First-principles data

Task: estimate the r2SCAN shifted to the HSE06 gap result for BiGaSnO5 (C2/c).
Answer: index of refraction at 589 nm along a principal axis tilted 29° from a 2.16, RI at 589 nm (52° from the c axis) 2.22 and real part of the refractive index for E ∥ b at 589 nm 2.23

Task: estimate the r2SCAN+U+rVV10 shifted to the HSE06 gap result for trigonal RbVSbI₆ (P312).
Answer: ordinary refractive index at 589 nm 2.46 and refractive index along the c axis at 589 nm 2.32